First-principles data

Q: What does PBEsol give for PdCu4Al2 (I4/mmm) (wavelength: 800, thickness: 10)?
A: The least plasma energy over polarisations is 6.78 eV, the ratio of the second-greatest to the greatest of the three principal plasma energies is 1, the reflectance at 800 nm is 85 %, the plasmonic quality −ε1/ε2 at 800 nm is 2.20, the lightness L* is 83 and the redness a* is 2.

Q: What does r2SCAN+rVV10 give for Sc<sub>2</sub>SbCl<sub>2</sub> (P-3m1)?
A: The calculated band gap is 0.0 eV.

Task: estimate the r2SCAN result for RhIr<sub>8</sub>Pt (P4/m).
Answer: formation energy 0.0 eV/atom

Task: estimate the r2SCAN, averaged at 300 K result for TlPb<sub>2</sub>Nb<sub>3</sub>O<sub>10</sub> (C2/m).
Answer: mean hole mass 3.98 mₑ

Q: What does PBEsol with the coupling to phonons give for ThZnGa (P-6m2)?
A: The Sommerfeld coefficient γ is 10.51 mJ/(mol K²).

Task: estimate the HSE06 result for TbAlGeTe (P3m1) (remark: 4f levels left out).
Answer: calculated least direct gap 1.33 eV

Q: What does a calculation of the electrons' pair interaction (RPA screening on LDA's bands) give for ScTc2 (Fd-3m)?
A: The screened Coulomb repulsion μ is 0.32.

Q: What does r2SCAN give for Tl<sub>2</sub>Si<sub>4</sub>O<sub>9</sub> (P6<sub>3</sub>/m)?
A: The electron effective mass is 0.76 m_e.